{"formula": "α-cristobalite SiO2(101) with 4.9 single silanols per nm²", "case": "gain peak (mostly the O-H stretch of OH bonded to Si) in the infrared difference spectrum (after less before, reacting groups only, field normal to the surface, 20 cm-1 line width) of the step O-H* + SiMe3(NMe2) → O-SiMe3* + HNMe2, 1.6 nm² cell", "xc": "r2SCAN+rVV10", "remark": "such values missed their lab check in r2SCAN+rVV10; the product may have lower forms", "ν̃_harm [1/cm]": 3817}